Simulation summary

rVV10 run on intermetallic AuPt2Zn [I-4m2] finished: electronic density of states near the Fermi level (within about 0.2 eV) = 0.583 states/eV per atom, ⟨vF⟩ = 4.295 10⁵ m/s
LAK run on gold aluminum sulfide AuAlS2 [I4/mcm] finished: electronic density of states near the Fermi level (within about 0.2 eV) = 0.124 states/eV per atom
r2SCAN run on intermetallic Au3Cu [Cmmm] finished: electronic density of states near the Fermi level (within about 0.2 eV) = 0.284 states/eV per atom, ⟨vF⟩ = 11.43 10⁵ m/s, direction-averaged ωp = 8.480 eV, directionally averaged resistivity–mean free path product = 8.950 10⁻¹⁶ Ω m²
rMS-RPBEl run on ZnNi2In [P4/mmm] finished: electronic density of states near the Fermi level (within about 0.2 eV) = 0.543 states/eV per atom, ⟨vF⟩ = 4.812 10⁵ m/s
r2SCAN+rVV10 run on La2Pt2Al [Immm] finished: electronic density of states near the Fermi level (within about 0.2 eV) = 0.694 states/eV per atom
OFR2 run on rutile-type CrO2 (remark: not the ground state) finished: electronic density of states near the Fermi level (within about 0.2 eV) = 0.557 states/eV per atom, highest spin magnetic moment among all atomic sites = 1.858 Bohr magnetons
PBEsol run on InSn [P21/m] finished: electronic density of states near the Fermi level (within about 0.2 eV) = 0.463 states/eV per atom, ⟨vF⟩ = 11.23 10⁵ m/s, direction-averaged ωp = 10.03 eV, directionally averaged resistivity–mean free path product = 7.034 10⁻¹⁶ Ω m²
HISS+SOC run on Mo2ReSSe5 [Cm], -1.6% biaxial strain in the (001) plane finished: electronic density of states near the Fermi level (within about 0.2 eV) = 0.363 states/eV per atom